Task: estimate the r2SCAN+rVV10 result for UPtN$_2$Br$_2$ (Pmma).
Answer: formation energy per atom -0.6 eV per atom

Task: estimate the r2SCAN+rVV10 result for IrSBr$_5$ (P$\bar{1}$).
Answer: formation energy per atom -0.3 eV per atom